DFT results

the gas-phase proton-transfer reaction WH₃F₃ + H₂ → WH₄F₂ + HF was studied in ωB97X-D3(BJ), where its bond length r(W–F) (reactant 1, reacting bond) equals 1.82 Å, its Mayer bond order (MBO) of the reactive W–F bond in the first reactant equals 1.13, its Hirshfeld charge of W in the first reactant equals 0.69 e, its bond length r(H–H) for the reacting bond of reactant 2 equals 0.76 Å and its Mayer bond order (MBO) of the second reactant's reacting H–H bond equals 1.00.